HSE06 hybrid DFT predicts that K2Zr(AsO4)2 (P-3) has a calculated band gap of 6.2 eV.